Within r2SCAN shifted to the HSE06 gap, MnPaSeS2 in P21/m, No. 11 is found to have a computed E_onset − Eg of 0.10 eV, a lowest photon energy with direct absorption coefficient α_dir ≥ 10 μm⁻¹ of 1.24 eV, an optical absorption coefficient for vertical transitions at a wavelength of 589 nm of 9.4 per μm and an ideal solar conversion efficiency of a 0.5 micron thick PV cell without phonon-assisted absorption of 29.7 %.

The 119Sn Mössbauer spectrum of intermetallic PrRh2Sn4 in Pnma, No. 62 was studied in DFT (r2SCAN), where its average isomer shift relative to CaSnO3 or SnO2 equals 1.88 mm/s.

platinum indium germanide (Pt12In3Ge) in P4/mmm, No. 123 was studied in DFT (r2SCAN), where its nearest-neighbour Pt–Ge distance equals 2.76 Å, its first-neighbor distance r(Pt–Pt) equals 2.76 Å and its nearest-neighbour Pt–In distance equals 2.82 Å.

Within DFT (r2SCAN), Nb4C3S in P63/mmc is found to have an interband part of Im ε(ω) at a photon energy of 3 eV of 11 and an interband part of Im ε(ω) at a photon energy of 5 eV of 10.